1. Mg2Cd3Hg3Se8 (P222), neutral Hg vacancy (VHg) (site 1 of 2), 32-atom cell: DFT (r2SCAN) (remark: doubtful: the moment doesn't fit the electron count, so bands are partly filled on this k-mesh) net μ_spin per cell 1.104 Bohr magnetons, largest local magnetic moment (spin contribution) 0.144 Bohr magnetons
2. MgZnSnGeO6 (R3): DFT (PBE) (remark: doubtful: it includes the strain energy of another functional's geometry) E_form -1.79 eV per atom
3. FeRu(110) surface (P4/mmm), 5.4 Å film: DFT (PBEsol) (remark: doubtful) calculated E_g 0.00 eV
4. SiC3O8 (C2): DFT (PBE) (remark: doubtful: it includes the strain energy of another functional's geometry) E_form -1.26 eV per atom
5. CoIr2Si6 (Immm): DFT (r2SCAN) volume 14.2 Å^3/atom
6. BiSbSe3, freestanding sheet: DFT (PBE) ionization potential (IP) 5.74 eV
7. LaIrSi3(100) surface (I4mm), 8.5 Å film: DFT (PBEsol) ⟨d_NN⟩ 2.511 Å, separation of the film's two opposite outermost atomic planes 6.439 Å, shortest interatomic distance d_min 2.304 Å
8. VN (vanadium nitride) (Fm-3m): DFT (PBEsol) DOS within ~0.4 eV of E_F 0.755 states/eV per atom
9. MgZn3O4 (Amm2), neutral O vacancy (VO) (next to 1 Mg and 3 Zn), 32-atom cell: DFT (PBEsol) average displacement of first-nearest-neighbor atoms away from the defect site -0.148 Å, max. displacement of host atoms 0.270 Å
10. Ga3PSb2 (P3m1), neutral P vacancy (VP), 24-atom cell: DFT (PBE) DOS within ~0.4 eV of E_F 0.268 states/eV per atom
11. LiAg3Se2 (C2/m): PBE+D3 (remark: doubtful) DOS within ~0.4 eV of E_F 0.048 states/eV per atom
12. Al4GeO8(001) surface (C2/m), 15.1 Å film: LAK ionization potential (IP) 6.91 eV
13. PdNb2S6, freestanding sheet: PW91 DOS within ~0.4 eV of E_F 0.170 states/eV per atom
14. sinoite (disilicon dinitride oxide), Ge substituting for N (GeN), 1 in 16: SCAN net μ_spin per cell 1 Bohr magnetons, largest local magnetic moment (spin contribution) 0.359 Bohr magnetons
15. TiSi (titanium monosilicide) (Cmmm), neutral Ti vacancy (VTi), 32-atom cell, Si-rich: MACE-MPA-0 (machine-learned potential) formation energy E_f 0.10 eV
16. Zr (Fm-3m), (111) surface, 10.3 Å film: DFT (r2SCAN) E_surf 1.64 J m-2 [lab value: Zr (α (hcp), P63/mmc): mean surface energy 1.9 J/m²]
17. 3R-molybdenum disulfide (R3m): hybrid DFT (HSE06) calculated E_g 1.33 eV
18. Ta2O5 (tantalum pentoxide) (Pbam), neutral O vacancy (VO) (site 2 of 3), 28-atom cell, O-rich: SCAN (remark: doubtful: it includes the strain energy of another functional's geometry) formation energy E_f 6.47 eV
19. H-phase Ti2AlC(11-20) surface, 6.1 Å film: DFT (PBE) DOS within ~0.2 eV of E_F 0.766 states/eV per atom
20. β-Ge3N4 (P63/m), (0001) surface, 6.2 Å film: HSE06@PBE calculated E_g 2.11 eV
21. HfTaS2Se2 (P2/m), freestanding sheet, 1 layer: PBE+D3(BJ) DOS within ~0.2 eV of E_F 0.361 states/eV per atom
22. LaLu5ScAlO12 (Cm): MACE-MPA-0+D3(BJ) (machine-learned potential) Debye temperature from elastic wave velocities 357.8 K
23. CdHg2Zn3Se6 (Cm): Stillinger-Weber (force field) (remark: without LO-TO splitting) highest phonon wavenumber at q = 0 (without LO–TO splitting) 317 cm⁻¹
24. Hf3TiCN3 (P4mm): PET-OMAD-S (machine-learned potential) single-crystal elastic constant C44 131.0 GPa, VRH Poisson's ratio 0.229, polycrystalline longitudinal elastic wave velocity v_l 6.281 km/s, speed of sound (shear waves, polycrystal) 3.726 km/s, Debye temperature from elastic wave velocities 549.9 K